Computed values

When the reaction 2 Ni(dmap)2(g) + 2 Si2Cl6(g) → Ni2Si(s) + 4 CH3N(CH3)CH2C(CH3)O(g) + 3 SiCl4(g) + 2 H2(g) (dmap: 1-dimethylamino-2-propoxide) is calculated with CCSD(T) with measured sublimation enthalpies and rev-vdW-DF2's formation energy of the solid, the heat of reaction at 298 K (ΔH) is 0.80 eV.
When the reaction 31 NiCp2(g) + 12 SiCl4(g) + 55 H2(g) → Ni31Si12(s) + 62 CpH(g) + 48 HCl(g) is calculated with CCSD(T) with measured sublimation enthalpies and rev-vdW-DF2's formation energy of the solid, the heat of reaction at 298 K (ΔH) is 9.64 eV.
We ran ωB97M(2) with measured sublimation enthalpies and rev-vdW-DF2's formation energy of the solid on the reaction Cu(hfac)(vtms)(g) + 3 Al(CH3)3(g) → CuAl2(s) + Al(hfac)(CH3)2(g) + vtms(g) + 7/3 CH3CCH(g) + 35/6 H2(g) (hfac: hexafluoroacetylacetonate, vtms: vinyltrimethylsilane, SiC5H12) (remark: the same calculation in ωB97M-V missed its lab check) and found that its heat of reaction at 298 K (ΔH) is 4.06 eV.
When the reaction Ti(CH3)Cl3(g) + 13/2 [AlH(CH3)2]2(g) → Al3Ti(s) + 7 Al(CH3)3(g) + 3 Al(CH3)2Cl(g) + 13/2 H2(g) is calculated with ωB97M(2) with measured sublimation enthalpies and rev-vdW-DF2's formation energy of the solid (remark: the same calculation in ωB97M-V missed its lab check), the heat of reaction at 298 K (ΔH) is 1.89 eV.
When the reaction Ti(N(CH3)2)3Cp(g) + 2 SiH4(g) → TiSi2(s) + 3 CH3NCH2(g) + 5/2 C2H4(g) + 3 H2(g) is calculated with CCSD(T) with measured sublimation enthalpies and rev-vdW-DF2's formation energy of the solid, the heat of reaction at 298 K (ΔH) is 3.22 eV.
We ran ωB97M(2) with measured sublimation enthalpies on the reaction Ru(PhEt)(chd)(g) + 1/9 (CH3)3CNH2(g) → Ru(s) + 43/9 CH3CCH(g) + 1/9 HCN(g) (PhEt: ethylbenzene, chd: 1,3-cyclohexadiene) (remark: the same calculation in ωB97M-V missed its lab check) and found that its heat of reaction at 298 K (ΔH) is 8.06 eV.
We ran ωB97M-V with measured sublimation enthalpies and rev-vdW-DF2's formation energy of the solid on the reaction Ni(CH2CHCH2)Cp(g) + 5 Al(CH3)3(g) → NiAl3(s) + 2 AlCp(g) + 13/2 C2H2(g) + 16 H2(g) (remark: this method missed its lab check) and found that its heat of reaction at 298 K (ΔH) is 19.18 eV.
We ran CCSD(T) with measured sublimation enthalpies and rev-vdW-DF2's formation energy of the solid on the reaction 2 IrCp(CO)2(g) + 11 AlH3(N(CH3)3)(g) → Ir2Al9(s) + 2 AlCp(g) + 11 N(CH3)3(g) + 4 CO(g) + 33/2 H2(g) and found that its heat of reaction at 298 K (ΔH) is -1.07 eV.
We ran ωB97M(2) with measured sublimation enthalpies on the reaction MoOCl4(g) + 5 BH3(g) → Mo(s) + 4 BH2Cl(g) + BH2OH(g) + 2 H2(g) (remark: the same calculation in ωB97M-V missed its lab check) and found that its heat of reaction at 298 K (ΔH) is -5.33 eV.
When the reaction Rh(acac)(cod)(g) + 67/2 H2O2(g) → Rh(s) + 13 CO2(g) + 43 H2O(g) (acac: acetylacetonate, cod: 1,5-cyclooctadiene) is calculated with ωB97M-V with measured sublimation enthalpies (remark: this method missed its lab check), the heat of reaction at 298 K (ΔH) is -109.49 eV.
We ran CCSD(T) with measured sublimation enthalpies and rev-vdW-DF2's formation energy of the solid on the reaction 3 MoH2Cp2(g) + SiH3N(CH3)2(g) → Mo3Si(s) + 6 CpH(g) + CH3NCH2(g) + 2 H2(g) and found that its heat of reaction at 298 K (ΔH) is -0.32 eV.
When the reaction Ir(acac)3(g) + 3/2 Si2H6(g) → Ir(s) + 3 SiH3OC(CH3)(CHC(CH3)(O))(g) (acac: acetylacetonate) is calculated with ωB97M(2) with measured sublimation enthalpies (remark: the same calculation in ωB97M-V missed its lab check), the heat of reaction at 298 K (ΔH) is -1.46 eV.
When the reaction MoH2Cp2(g) + 2 SiH2I2(g) → MoSi2(s) + CpH(g) + 5/2 C2H2(g) + 5/2 H2(g) + 4 I(g) is calculated with CCSD(T) with measured sublimation enthalpies and rev-vdW-DF2's formation energy of the solid, the heat of reaction at 298 K (ΔH) is 9.55 eV.
We ran CCSD(T) with measured sublimation enthalpies and rev-vdW-DF2's formation energy of the solid on the reaction [RuCl2(CO)3]2(g) + 10 SiH3Cl(g) → Ru2Si3(s) + 7 SiCl2(g) + 6 CO(g) + 15 H2(g) and found that its heat of reaction at 298 K (ΔH) is 7.62 eV.
We ran CCSD(T) with measured sublimation enthalpies and rev-vdW-DF2's formation energy of the solid on the reaction Ta(CH3)3Cl2(g) + 2 Si3H8(g) → TaSi2(s) + SiCl2(g) + 3 SiH3CH3(g) + 7/2 H2(g) and found that its heat of reaction at 298 K (ΔH) is -2.92 eV.
When the reaction ScCp3(g) + 3 Al(C2H5)3(g) → Al3Sc(s) + 3 CpH(g) + 9 C2H4(g) + 3 H2(g) is calculated with ωB97M-V with measured sublimation enthalpies and rev-vdW-DF2's formation energy of the solid (remark: this method missed its lab check), the heat of reaction at 298 K (ΔH) is 9.07 eV.
When the reaction Pt(MeCp)(CH3)3(g) + 1/3 Si3H8(g) → PtSi(s) + cyclo[C(CH2)CHCHCHCH](g) + 3/2 C2H4(g) + 10/3 H2(g) is calculated with ωB97M(2) with measured sublimation enthalpies and rev-vdW-DF2's formation energy of the solid (remark: the same calculation in ωB97M-V missed its lab check), the heat of reaction at 298 K (ΔH) is -0.18 eV.
When the reaction 5 Nb(CH3)3Cl2(g) + 3 SiCl4(g) + 37/2 H2(g) → Nb5Si3(s) + 15 CH4(g) + 22 HCl(g) is calculated with CCSD(T) with measured sublimation enthalpies and rev-vdW-DF2's formation energy of the solid, the heat of reaction at 298 K (ΔH) is -5.23 eV.
We ran ωB97M-V with measured sublimation enthalpies and rev-vdW-DF2's formation energy of the solid on the reaction Ru(chd)(CO)3(g) + 8 Al(CH3)3(g) → RuAl6(s) + 2 AlH(CH3)2(g) + C6H6(g) + 3 CO(g) + 20 CH3(g) (chd: 1,3-cyclohexadiene) (remark: this method missed its lab check) and found that its heat of reaction at 298 K (ΔH) is 35.07 eV.
We ran CCSD(T) with measured sublimation enthalpies and rev-vdW-DF2's formation energy of the solid on the reaction 6 Pt(CH3)2(cod)(g) + 5 SiHCl3(g) → Pt6Si5(s) + 6 CH2CHCCH(g) + 12 C2H2(g) + 7 H2(g) + 12 CH3(g) + 15 HCl(g) (cod: 1,5-cyclooctadiene) and found that its heat of reaction at 298 K (ΔH) is 59.90 eV.
When the reaction NbBr5(g) + 7 SiH4(g) → NbSi2(s) + 5 SiH3Br(g) + 13/2 H2(g) is calculated with ωB97M(2) with measured sublimation enthalpies and rev-vdW-DF2's formation energy of the solid (remark: the same calculation in ωB97M-V missed its lab check), the heat of reaction at 298 K (ΔH) is -2.86 eV.
When the reaction Ni(acac)2(g) + 2 Al(CH3)3(g) → Ni(s) + 2 Al(acac)(CH3)2(g) + C2H2(g) + 2 H2(g) (acac: acetylacetonate) is calculated with CCSD(T) with measured sublimation enthalpies, the heat of reaction at 298 K (ΔH) is -1.67 eV.
We ran CCSD(T) with measured sublimation enthalpies and rev-vdW-DF2's formation energy of the solid on the reaction 3 Ir(EtCp)(cod)(g) + 5/2 Si2H6(g) → Ir3Si5(s) + 3 cyclo[C(CHCH3)CHCHCHCH](g) + 3 CHCCCH(g) + 6 C2H2(g) + 18 H2(g) (cod: 1,5-cyclooctadiene) and found that its heat of reaction at 298 K (ΔH) is 23.66 eV.
When the reaction Co(Me-amd)2(g) + 2/3 Si3H8(g) → CoSi2(s) + 2 CH3NC(CH3)NCH2(g) + 11/3 H2(g) (Me-amd: N,N'-dimethylacetamidinate) is calculated with ωB97M(2) with measured sublimation enthalpies and rev-vdW-DF2's formation energy of the solid (remark: the same calculation in ωB97M-V missed its lab check), the heat of reaction at 298 K (ΔH) is -0.29 eV.
We ran ωB97M-V with measured sublimation enthalpies and rev-vdW-DF2's formation energy of the solid on the reaction 5 TaF5(g) + 37/4 SiCl4(g) + 37/2 H2(g) → Ta5Si3(s) + 25/4 SiF4(g) + 37 HCl(g) (remark: this method missed its lab check) and found that its heat of reaction at 298 K (ΔH) is 15.69 eV.
When the reaction Ni(iPr-dad)2(g) + 4 SiH3Cl(g) → NiSi2(s) + iPr-dad(g) + CH3CHCH2(g) + CH2CCH2(g) + 2 SiCl2(g) + 2 HCN(g) + 8 H2(g) (iPr-dad: 1,4-diisopropyl-1,4-diazabutadiene) is calculated with ωB97M-V with measured sublimation enthalpies and rev-vdW-DF2's formation energy of the solid (remark: this method missed its lab check), the heat of reaction at 298 K (ΔH) is 6.37 eV.
We ran ωB97M-V with measured sublimation enthalpies and rev-vdW-DF2's formation energy of the solid on the reaction Ir(acac)(CO)2(g) + 2 AlCl3(g) + 2 H2(g) → IrAl(s) + Al(acac)Cl2(g) + 2 CO(g) + 4 HCl(g) (acac: acetylacetonate) (remark: this method missed its lab check) and found that its heat of reaction at 298 K (ΔH) is 0.37 eV.